{"compound": "Mg₂In₃MnS₈", "space_group": "R3̄m", "system": "neutral V_Mg, 28-site supercell", "method": "PBEsol+DMFT", "largest local d moment surviving at long times in the paramagnet [μ_B]": 3.306, "largest instantaneous d-shell moment m_inst [μ_B]": 3.520}